Calculated properties

formula, space group, method, shear modulus [GPa], Young's modulus [GPa]
Hf3N4 (hafnium nitride), C2/c, r²SCAN, 113, 287
intermetallic Ta3WCo12, Im-3m, r²SCAN, 108, 284
ordered NaIn0.4Ga0.6O2, C2/m, r2SCAN+rVV10, 76, 190
Ba15Sc16Ir4O45 (barium scandium iridium oxide), C2/m, r²SCAN, 71, 181
SnSe2 (tin selenide), I41/acd, r2SCAN+rVV10, 12, 29
CrB-type MnB, -, GGA-PBEsol, 186, 456
Li2BaS2, I4/mmm, r²SCAN, 29, 73
ordered Ga0.5Al0.5Sb, Pmn21, r2SCAN+rVV10, 34, 84
NaAg3Ge2O6, P63/mcm, r²SCAN, 47, 125
Hf12TlC8Sb8, R-3m, r²SCAN, 35, 87
PtSnSe (platinum tin selenide), Pca21, r2SCAN+rVV10, 64, 163
LiLu2I3 (lithium lutetium iodide), I4/mmm, r²SCAN, 15, 37
Ru3IrTe6Se2, R-3, r²SCAN, 85, 209
Rb2SnF4, Pnma, r²SCAN, 13, 32
Co2Ni8Ge (cobalt nickel germanide), C2/m, r²SCAN, 89, 235
RaSi5PN9, Pmn21, r²SCAN, 116, 292
Th2Ta2C3, C2/m, GGA-PBEsol, 114, 281
Y2Zr5N8 (yttrium zirconium nitride), R-3m, r²SCAN, 103, 264
BeCN2, Cmc21, r²SCAN, 100, 256
TaAlSi, Fdd2, r²SCAN, 104, 260
Sm6Ge2RuS14, P3, r²SCAN, 35, 90
InAs3O9, Cc, r²SCAN, 26, 65
KSr3Cu3Si5 (potassium strontium copper silicide), P3m1, r2SCAN+rVV10, 21, 57
K3TlLa4Se8 (potassium thallium lanthanum selenide), R-3m, r2SCAN+rVV10, 22, 56